Simulation summary

According to HSEsol, orthorhombic KHfF5 in #71 has a calculated minimum direct band gap of 8.856 eV. According to PET-OMat-S (machine-learned potential), tetragonal Zr4AgGa in #97 has a stiffness matrix element C44 of 39.28 GPa, a polycrystalline Poisson's ratio ν (Hill average) of 0.372, a speed of sound (longitudinal, polycrystalline) of 4.315 km s⁻¹, a vt (polycrystal) of 1.950 km s⁻¹ and a ΘD (elastic) of 237.2 K. According to GGA-PBEsol, monoclinic TaCrCoPt in #10 (remark: doubtful) has a net spin moment of 0.14 μB/atom. According to GGA-PBEsol, tetragonal TiNbZn2 in #123 has a lowest optical phonon frequency at Γ (imaginary shown as negative) of 151.8 cm^-1, a 300 K lattice-scattering resistivity in the basal plane of 15.63 μΩ-cm, a phonon-limited resistivity along the c axis at 300 K of 28.28 μΩ-cm, an electron-phonon coupling constant λ of 0.379 and a mean free path of electrons at 300 K of 6.565 nm.